alpha-cristobalite SiO₂(101) with 4.9 surface hydroxyls per nm² present as single silanols, reaction O-H* + Ru(PhEt)(Et-chd) → O-Ru(PhEt)(Et-chd·H)* (Ru(PhEt)(Et-chd) = (1-ethyl-1,4-cyclohexadiene)(ethylbenzene)ruthenium), supercell area of 1.63 nm² | rev-vdW-DF2//r²SCAN+rVV10 (remark: r2SCAN+rVV10 missed its lab check on barriers; a lower path may exist) | activation barrier from the adsorbed state 0.96 eV | saddle-point energy relative to the isolated reactants 0.12 eV